Calculated properties

According to PET-OMat-S (machine-learned potential), tetragonal Ba2TiTaO6 (space group P4/mmm) ((100) in-plane biaxial strain of -2%) has an energy relative to the unstrained cell of 11.88 meV/atom and a mean in-plane stress, positive in tension of -7.232 GPa.
At the DFT-PBEsol level, rhombohedral BaTiO3 (under uniaxial strain of -1.5% in the [0001] direction) shows an energy relative to the unstrained cell of 2.326 meV/atom and a uniaxial stress, positive in tension of -3.810 GPa.